TASK predicts that a freestanding sheet of CuC4N2H4Cl2 has a max. atomic spin moment ms of 0.582 μB. DFT (LDA) gives a slab model of the (001) surface of TiRbSe2 (~8 Å thick, indexed on the ordered crystal's axes, outermost Se replaced by Te) a max. atomic spin moment ms of 0.726 μB. DFT (PBEsol) predicts that a (10-10)-oriented AlCoF6 surface [R-3] (4.3 Å thick film) has a max. atomic spin moment ms of 2.912 μB. hybrid DFT (HSE06) predicts that the (11-20) surface of CsCrSe2 [R-3m] (9.6 Å film) has a max. atomic spin moment ms of 3.286 μB. hybrid DFT (HSE06) gives a (100)-oriented CrInScF6 surface [C2] (11.6 Å thick film) a max. atomic spin moment ms of 3.281 μB. MS0 gives CrRbSe2 [R-3m] a max. atomic spin moment ms of 3.061 μB. HISS predicts that a (001)-oriented NbVO4 surface [C2/m] (6.2 Å thick film) has a max. atomic spin moment ms of 1.623 μB. BEEF-vdW gives Co3Se4O10Cl2 [C2/m] a max. atomic spin moment ms of 2.597 μB. MVS gives scheelite-type UGeO4 a max. atomic spin moment ms of 1.999 μB. PBEsol+U gives CrBa3O5 [I4/mcm] a max. atomic spin moment ms of 1.933 μB. DFT (r2SCAN) predicts that MnMgRbCl6 [C2] has a max. atomic spin moment ms of 3.764 μB. rev-vdW-DF2 predicts that PuOI [P4/nmm] has a max. atomic spin moment ms of 4.996 μB. HISS predicts that NiMnF6 [R-3] has a max. atomic spin moment ms of 2.745 μB. HISS predicts that FeSb2O6 [P4_2/mnm] has a max. atomic spin moment ms of 3.602 μB. r²SCAN+rVV10 predicts that Ni2FeRhO6 [R3] has a max. atomic spin moment ms of 3.864 μB. PBEsol+SOC predicts that PtMnBaO6 [P312] (remark: doubtful: the moment doesn't fit the electron count, so bands are partly filled on this k-mesh) has a max. atomic spin moment ms of 1.991 μB and a maximum absolute local orbital moment of 0.082 μB. r²SCAN+rVV10 predicts that a neutral Ni vacancy in TiFeNiAl [F-43m] (32-atom cell) (remark: doubtful: the cell, or its vacuum, may be too small for this result) has a max. atomic spin moment ms of 1.392 μB. BLYP predicts that a Ti substitutional on Ni (Ti_Ni) in NiBa3O4 [R-3c] (substituted fraction x = 1/4) (remark: doubtful: the run may have ended in a false, metastable or unconverged electronic or spin state) has a max. atomic spin moment ms of 1.179 μB. DFT (r2SCAN) predicts that Ta substituting for Mg (site 1 of 2) in Mg2SiO4 [P-3m1] (1 in 8) (remark: doubtful: two programs disagree under PBEsol) has a max. atomic spin moment ms of 1.597 μB. DFT (r2SCAN) gives Pr2S2Te [I4/mmm] a max. atomic spin moment ms of 1.891 μB. DFT (PBEsol) gives NaRuF6 [R-3] a max. atomic spin moment ms of 1.526 μB. HISS predicts that a (11-20)-oriented MnYCsBr6 surface [P312] (3.5 Å thick film) has a max. atomic spin moment ms of 4.566 μB. M06-SX gives Fe4La3CaO12 [Pm] a max. atomic spin moment ms of 4.212 μB. DFT (LDA) predicts that CrVCl4I2 [C2/m] (remark: not the ground state) has a max. atomic spin moment ms of 2.396 μB.